At the r2SCAN+rVV10 level, the reaction Ru(acac)2(CO)2 → RuC12H14O6* (in which the surface's Si-N bond parts; Ru(acac)2(CO)2 = bis(acetylacetonato)dicarbonylruthenium) on amorphous Si3N4 with 4.3 NH2 and 4.3 NH per nm² (2.33 nm² cell) (remark: one patch of a glass that a learned potential made; the slab has a lower form) shows an O–Si separation at the saddle point for the bond that forms of 2.37 angstrom, a C–N separation at the saddle point for the bond that forms of 1.53 angstrom, a Si–N separation at the saddle point for the bond that breaks of 1.92 angstrom and a lower bound on the magnitude of the imaginary vibrational frequency at the transition state of 151 1/cm.